First-principles data

- Sr₃Ru₂O₉ (P1̄, #2): DFT (r2SCAN) saturation magnetic polarisation Js 0.12 T
- HgIr(PO4)2 (C2/m): DFT (r2SCAN) absolute value of eQV_zz/h at the iridium nucleus 372 MHz, highest ν_NQR(Ir) 187 MHz, η of the EFG at P 0.07
- Ca₅ZnO₆ (C2/m, #12), substitutional chlorine on the oxygen site (Cl_O), lattice site 8j, frac. coords. 0.24 0.34 0.75, grown under conditions where the defect forms most readily: r2SCAN with HSE06 band edges (remark: further charges may be stable) defect formation energy at the valence band maximum (q = +1) -1.40 eV
- CrNi (P4/mmm, #123): r2SCAN + SOC magnetocrystalline anisotropy constant 0.23 MJ/m³, magnetocrystalline anisotropy energy 0.033 meV per magnetic atom
- Mn₂Si (Immm, #71): r2SCAN + SOC magnetocrystalline anisotropy constant 0.12 MJ/m³, magnetocrystalline anisotropy energy 0.014 meV per magnetic atom
- Sr2CaPN (P4/mmm): HSE06 + SOC 600 K thermoelectric power (TEP) without doping -252 μV/K, 900 K thermoelectric power (TEP) without doping -154 μV/K
- TmAcWO6 (P312), W on Tm's site: r2SCAN with HSE06 band edges (remark: further charges may be stable; 4f levels left out) (1−/2−) CTL above the VBM 4.52 eV, (1−/2−) CTL below the CBM 0.16 eV
- BaGa2SiO6 (C2/c), at 300 K: DFT (r2SCAN) a-axis lattice thermal conductivity of a single 100 nm grain 1.6 W/m-K, κL along b in a single 100 nm grain 0.91 W/m-K, single-grain lattice thermal conductivity κl (c axis, 100 nm grain) 2.6 W/m-K
- gallium sesquisulfide (R3̄m, #166), p-type transport: HSE06 + SOC maximum PF/τ at 300 K 32 ×10¹⁰ W/(m K² s), maximum PF/τ at 600 K 86 ×10¹⁰ W/(m K² s), maximum PF/τ at 900 K 130 ×10¹⁰ W/(m K² s)
- NiPtCu (P4/nmm): DFT (r2SCAN) Vzz at the Pt nucleus 7.11 ×10²¹ V/m², η of the EFG at Pt 0.00
- Mg₄NiPt₂ (R3̄m, #166): DFT (r2SCAN) Vzz at the Pt nucleus 3.70 ×10²¹ V/m², η of the EFG at Pt 0.00
- CaMnMo₂O₈ (I4̄m2, #119): r2SCAN + SOC magnetocrystalline anisotropy constant -0.0019 MJ/m³, magnetocrystalline anisotropy energy -0.0020 meV per magnetic atom
- aragonite-type europium(II) carbonate, at T = 300 K: DFT (r2SCAN) ω at 90% κph accumulation 168 1/cm
- YPd2Ge2 (P4/nmm): DFT (r2SCAN) shear modulus 30.6 GPa, E 84.8 GPa, elastic anisotropy (universal index) 0.39
- NiAl(110)/α-silicon nitride-structured Si₃N₄(101̄0): r2SCAN+rVV10 with HSE06 band edges n-type SBH 4.22 eV
- Ba₃SrAm₂Ir₂O₁₂ (P4̄, #81): DFT (r2SCAN) Vzz at the Ir nucleus -3.82 ×10²¹ V/m², η of the EFG at Ir 0.64
- beta-lithium orthotantalate, tantalum-on-lithium antisite defect (Ta_Li), 8f site, fractional coordinates 0.04, 0.1, 0.13: r2SCAN with HSE06 band edges (remark: further charges may be stable) (3−/4−) CTL below the CBM 0.32 eV
- Y₂Au₃Al₆ (P6̄2m, #189), Au-197 Mossbauer data: DFT (r2SCAN) Au Mössbauer ΔEQ 0.76 mm/s, Vzz at the Au nucleus 6.57 ×10²¹ V/m², η of the EFG at Au 0.76
- Bi2Te3-type In2Te3 (R-3m), electrons: HSE06 + SOC Seebeck coefficient S at T = 300 K and doping concentration 1e+18 cm⁻³ 8 μV/K, Seebeck coefficient S at T = 300 K and doping concentration 1e+19 cm⁻³ 8 μV/K, Seebeck coefficient S at T = 300 K and doping concentration 1e+20 cm⁻³ 8 μV/K, Seebeck coefficient S at T = 300 K and doping concentration 1e+21 cm⁻³ -6 μV/K
- Mg₅Rh₄Au (P4/mmm, #123): DFT (r2SCAN) Vzz at the Au nucleus -16.7 ×10²¹ V/m², η of the EFG at Au 0.00, absolute value of eQV_zz/h at the gold nucleus 221 MHz, highest ν_NQR(Au) 110 MHz
- WMnCoIr (Pmmm, #47): DFT (r2SCAN) Vzz at the Co nucleus -0.74 ×10²¹ V/m², absolute value of eQV_zz/h at the cobalt nucleus 7.53 MHz, highest ν_NQR(Co) 1.61 MHz, Vzz at the Ir nucleus 8.16 ×10²¹ V/m², η of the EFG at Ir 0.72
- MgIn₅Ga (P4/mmm, #123): DFT (r2SCAN) energy above hull (E_hull) 67 meV/atom
- SrHg2O2Cl2 (P21/c), F on O's site, site 4e at 0.33 0.08 1.0, in equilibrium with the phases into which the crystal would decompose: r2SCAN with HSE06 band edges midgap formation energy 0.99 eV
- Sr2IrSi (Amm2): DFT (r2SCAN) Vzz at the Ir nucleus -18.8 ×10²¹ V/m², η of the EFG at Ir 0.14, absolute value of eQV_zz/h at the iridium nucleus 372 MHz, highest ν_NQR(Ir) 186 MHz
- V₄Rh₃Pt (Pmma, #51): DFT (r2SCAN) Vzz at the Pt nucleus 2.95 ×10²¹ V/m², η of the EFG at Pt 0.31
- K2HgPu3O12 (P-1): DFT (r2SCAN) formation enthalpy -2.2 eV per atom
- AgCuAl₂Se₄ (I4̄2m, #121): DFT (r2SCAN) (remark: signs depend on the cell's orientation) Pockels coefficient r63 -0.17 pm/V, Pockels coefficient r41 0.09 pm/V
- Bi₂Sn₅S₈ (P3̄m1, #164): r2SCAN + SOC (remark: The undoped crystal's own electrons and holes change the coefficient by 10 μV/K or more up to 10²⁰ per cm³ at 300 K, up to 10²⁰ at 600 K and up to 10²⁰ at 900 K, and the second set's often at heavier doping and lower temperature too. Those values hang on the overlap, and on giving electrons and holes the same relaxation time. r2SCAN can close a real gap. HSE06 gives these bands no gap) Sc (undoped, 300 K) 22 μV/K, Sc (undoped, 600 K) 48 μV/K, Sc (undoped, 900 K) 52 μV/K
- ThFe₂Si₂ (I4/mmm, #139): r2SCAN + SOC magnetocrystalline anisotropy constant 0.27 MJ/m³, magnetocrystalline anisotropy energy 0.070 meV per magnetic atom
- Tb₃WO₆(BO₃) (P6₃, #173), interstitial tungsten (Wᵢ): r2SCAN with HSE06 band edges (remark: further charges may be stable; 4f levels left out) (6+/5+) CTL above the VBM 1.80 eV, (6+/5+) CTL below the CBM 3.06 eV, (5+/4+) CTL above the VBM 1.92 eV, (5+/4+) CTL below the CBM 2.94 eV, (4+/3+) CTL above the VBM 3.00 eV, (4+/3+) CTL below the CBM 1.86 eV
- silicon-nitrogen-oxygen glass (40 at.% Si, 40 at.% N and 20 at.% O), oxygen vacancy (V_O): hybrid DFT (HSE06) (remark: this method missed its lab check in oxides; a learned potential made the glass; only 5 of 12 sites gave a value) std. dev. over sites, vertical level vs. VBM, 0 → +1 0.22 eV
- Cs2HgCl2F2 (I4/mmm): r2SCAN+rVV10 Vzz at the Hg nucleus -22.4 ×10²¹ V/m², η of the EFG at Hg 0.00